Calculated properties

| crystal | symmetry | system | method | remark | result |
|---|---|---|---|---|---|
| SiGe (F-43m) with Tl on 3.12% of the Si sites (7.3×10²⁰ cm⁻³) | - | ordered alloy, periodic array of neutral dopants, at the undoped r2SCAN lattice, no spin-orbit coupling | HSE06 on r2SCAN geometries | not checked against measurements | v_doped/v_undoped (band velocity at the Fermi surface, supercell folding corrected) 0.98; Fermi-surface spectral weight of the unfolded band 70 %; Tl character of the band at the Fermi surface 8.4 %; projection of the pristine host band onto the atom the dopant replaces, at the Fermi surface 1.3 % |
| Sr-doped tetragonal (P42/nmc) ZrO2 with Sr on 6.25% of cation sites and compensating vacancies on 3.12% of O sites | - | clamped to the polar phase's (111) plane at +2% biaxial strain, in its own lowest orientation, one quasi-random Zr30Sr2O62 cell | r2SCAN+rVV10 | not checked against measurements; the tetragonal cell is distorted, and is tetragonal only on average | smallest pseudocubic lattice constant 5.132 Å; intermediate pseudocubic lattice parameter 5.163 Å; length of the longest pseudocubic cell edge 5.253 Å |
| reaction Ru(tmm)(CO)3(g) + 3 H2(g) → Ru(s) + C2H4(g) + 3 CO(g) + 2 CH4(g) | - | tmm: trimethylenemethane | rev-vdW-DF2 | this method missed its lab check, putting depositions too far uphill | ΔE_rxn (electronic) 0.34 eV; Gibbs free energy of reaction at 200 °C and 1 bar partial pressure of each gas -1.10 eV; Gibbs free energy of reaction at 300 °C and 1 bar partial pressure of each gas -1.45 eV; Gibbs free energy of reaction at 400 °C and 1 bar partial pressure of each gas -1.79 eV |
| a-InGaZnO4 (cooling rate 3 K/ps) | - | O atom (bonded to 1 In, 1 Ga and 2 Zn; 3.17 Å from the defect) at interstitial H (charge -1; as a hydroxyl; nearest metals In at 2.5 Å, Zn at 2.6 Å, In at 2.6 Å, Ga at 2.8 Å and Zn at 2.8 Å) | HSE06 on r2SCAN geometries | such values missed their lab check; a learned potential made the glass; it may ionize in a larger cell; metals trap two of the electrons, and in HSE06 such forms are almost never as stable as charge +1 | ¹⁷O quadrupolar coupling constant C_Q 2.49 MHz |
| F⁻-induced Si–N bond scission in Si(OH)F2-NHSiH3 (a cluster representing silicon nitride) in water | - | 3 further explicit waters, etchant at 1 mol/L, associative path | r2SCAN-D4/SMD//B3LYP-D4 | this method missed its lab check; ωB97M-V's Si-N barriers are far below those from measured etch rates | activation free energy at 25 °C (largest rise from the reactants or any earlier minimum, on or off the pathway) 54.7 kJ mol⁻¹; per-bond log10 TST rate (rate in s⁻¹) for 1 M etchant at T = 25 °C 3.2 |
| PCl3 on unpassivated, bare Co(0001) | - | coverage 1.19 per nm², intact | r2SCAN+rVV10 | at best metastable, as a reacted form is lower in r2SCAN+rVV10 | shortest adsorbate–surface Cl–Co distance 2.61 Å; shortest adsorbate–surface P–Co distance 2.04 Å; largest change in P-Cl bond length on adsorption 0.087 Å |
| Sr substituting for Al at the 180° domain wall on (10-10) in wurtzite AlN | - | the zigzag inversion boundary IDB*, charge -1, one defect per 93 Å² of wall | LDA on r2SCAN+rVV10 geometries | not checked against measurements; a deeper place may be missing; uncorrected for its images' field, which can attract the wall | defect–domain-wall binding energy (positive = attractive) 0.082 eV |
| clean (10-10)-oriented AlN surface | - | surface Al atom (bonded to 4 N, and to Mg of the adsorbate; 0.9 Å below the adsorbate-free surface's top heavy atom) beside intact adsorbed MgCp2, coverage 1.08 per nm² | PBEsol ΔSCF on r2SCAN+rVV10 geometries | its lab check passed, but had no case like this; partly dissociated, with a bond stretched by over 18%; its calibration, in a metal, may not carry over | Al 2p3/2 core-level binding energy (CLBE, from the surface's pre-adsorption vacuum level, aligned to one measured peak) 77.39 eV |
| Si dangling bond (backed by three N) with P in place of the Si near the interface of Si3N4 on the polar faces of GaN | - | 1.0 Å into the amorphous Si3N4 from interface 2, the N face, (000-1), of GaN against Si3N4 | HISS | one site in one model; a metastable level in HSE06; the same calculation in HSE06 missed its lab check | ε(+1/0) − E_VBM, GaN 1.82 eV |
| wurtzite Al0.75Sc0.25N with Mg on 6.25% of the cation sites and compensating vacancies on 2.08% of the N sites | - | stress-free, one quasi-random Al33Sc12Mg3N47 cell | r2SCAN+rVV10 | this method missed its lab check | kt^2 19.1 % |
| formation of [CeF4(H2O)2]⁻ from [CeF3(H2O)3] and F⁻ in water with release of H2O | - | - | LC-ωPBE-D3(BJ)/SMD//B3LYP-D4 with no outer waters | the same calculation in ωB97M-V/SMD missed its lab check; the method's mean absolute error on like measurements is 8.8 log units | log stability constant (log₁₀ K) at 25 °C 10.2 |
| orthorhombic La2Zn5Sn | Cmcm | r2SCAN structure, axes a < c < b | HSE06 | - | G/A (ballistic) across (111) 0.325 ×10¹⁵ S/m² |
| monoclinic hafnium oxide | P2_1/c | Ta in an interstitial position (Ta_i), net spin 0 μB at charge +3 and 1 μB at charge +2 | DD-r2SCAN | the spin is unsure; a lower electronic state was found; the host also self-traps holes; such values missed their lab check | emission FWHM at 0 K for hole capture in charge state +2 0.47 eV |
| Al(CH3)2F* → Al(CH3)F* + CH3* on Al-terminated RuAl(100) | - | - | rev-vdW-DF2 | this method puts whole depositions too far uphill | reaction energy relative to isolated adsorbed species, without coadsorbate interactions 0.50 eV |
| In-Ga-Zn oxide (amorphous, 2:2:1 metal atomic ratio) | - | 13 non-hydroxyl O atoms (those within 4 Å of the defect) at interstitial H (charge -1; as a hydroxyl; nearest metals Zn at 2.5 Å, In at 2.7 Å, In at 2.8 Å, Ga at 2.9 Å and Zn at 2.9 Å) | r²SCAN | not checked against measurements; a learned potential made the glass; it may ionize in a larger cell; metals trap two of the electrons, and in HSE06 such forms are almost never as stable as charge +1; includes a lasting rearrangement of the glass; without the cell's charged background, about 0.2 eV higher per unit of positive charge | average initial-state O 1s BE shift vs. the same atoms in the defect-free cell 0.14 eV |
| bare Rh(111) surface | - | O atom (bonded to S, and to Rh of the surface) of intact adsorbed SOCl2, coverage 1.01 per nm² | r2SCAN on r2SCAN+rVV10 geometries | at best metastable, as a reacted form is lower | ground-state Bader charge of O -1.17 e; Bader charge on core-ionised O, counting the hole's positive charge -0.77 e; screening electrons gained by the adsorbate with the core hole (Bader count, which overstates charge transfer) 0.80 |
| gas-phase formation of TiHBr3 and SiBr(CH3)3 from TiBr4 and SiH(CH3)3 via ligand exchange | - | - | transition-state theory with Eckart tunneling on PBE0-D3(BJ)//ωB97X-D3(BJ) | not checked against measurements | common logarithm of the high-pressure limiting rate coefficient in cm³ molecule⁻¹ s⁻¹ at 100 °C -26.3; common logarithm of the high-pressure limiting rate coefficient in cm³ molecule⁻¹ s⁻¹ at 200 °C -23.8; common logarithm of the high-pressure limiting rate coefficient in cm³ molecule⁻¹ s⁻¹ at 300 °C -22.2; common logarithm of the high-pressure limiting rate coefficient in cm³ molecule⁻¹ s⁻¹ at 400 °C -21.0 |
| gas-phase reaction NbOCl3 → NbOCl2 + Cl | - | - | a collision-limit estimate on ωB97M(2)//PBE0-D3(BJ) with Lindemann falloff | not checked against measurements | log10 of an upper bound on the rate constant in s⁻¹ at 300 °C, in 100 Pa of N2 -22.9 |
| In-Ga-Zn oxide (amorphous, 4:2:3 metal atomic ratio) | - | Zn atom (bonded to 3 O; 3.50 Å from the defect) at an O vacancy holding one H (charge +1; as H on metal; the missing O was bonded to 2 In and 2 Zn; nearest metals Zn at 1.8 Å, Zn at 1.9 Å, In at 2.0 Å, In at 2.6 Å and In at 3.7 Å) | LAK on r2SCAN geometries | such values missed their lab check; a learned potential made the glass | ⁶⁷Zn quadrupolar coupling constant C_Q 48.8 MHz |
| amorphous Si2N2O with 1.7 NH2, 3.4 OH and 3.4 NH per nm² | - | reaction N-H* + AsH3 → N-AsH2* + H2, 1.18 nm² cell | HSE06-D3(BJ)//r2SCAN+rVV10 | not checked against measurements; its edge-sharing tetrahedra may be unusually reactive; one patch of a glass that a learned potential made; the slab has a lower form | energy of the adsorbed products relative to the separated reactants 0.36 eV; ΔEr for non-interacting reactants going to non-interacting products 0.39 eV; reaction energy for desorption of the gaseous product 0.03 eV |
| oxygen vacancy (V_O) close to the interface between amorphous Al2O3 and amorphous InGaZnO4 | - | 0.4 Å into the amorphous Al2O3 from interface 2, total charge +2, reaction: H in the O vacancy + H on a nearby anion → the vacancy + H2 | r2SCAN + transition-state theory with a kT/h prefactor | one path at one site in one model; not checked against measurements | log10 of the forward rate constant (s⁻¹) from the ZPE-corrected barrier at 125 °C -5.1; log10 of the forward rate constant (s⁻¹) from the ZPE-corrected barrier at 400 °C 2.5 |
| an isolated pair of neutral Br and Xe atoms | - | lowest electronic state found, head-on collision, by centre-of-mass energy | scalar-relativistic Hartree-Fock | not checked against measurements | minimum approach distance at an energy of 1000 eV 0.691 Å; minimum approach distance at an energy of 3000 eV 0.4834 Å |
| HfZrO4 | Pc | interstitial H next to interstitial H, an ordered alloy, in its lowest form at each charge | DD-r2SCAN | the pair may not be bound; not checked against measurements | charge-state +2 relaxation volume, Fermi level pinned to the valence band edge 3.9 Å3; V_rel (q = +2, EF = CBM) 8.3 Å3; gradient of formation energy against tensile biaxial strain, (001) plane, charge +2, p-type limit (EF at VBM) -76 meV/%; first derivative of the defect formation energy with respect to tensile strain, [100] uniaxial stress, q = +2, Fermi level pinned at the top of the valence band -75 meV/% |
| pristine (-111) facet of m-ZrO2 | - | O atom (in ClMoO2; bonded to Mo, and to Zr of the surface; one of 2 alike) of the adsorbed product of the step MoO2Cl2 → MoO2Cl* + Cl*, coverage 0.75 per nm² | r2SCAN ΔSCF on r2SCAN+rVV10 geometries | its lab check passed, but had no case like this; the product may have lower forms | O 1s core-level binding energy (CLBE, from the surface's pre-adsorption vacuum level, aligned to one measured peak) 536.27 eV; O 1s BE shift from the substrate signal 1.12 eV; initial-state component of the O 1s binding energy shift with respect to the substrate line 1.28 eV; core-hole screening contribution to the O 1s BE shift relative to the substrate signal -0.16 eV |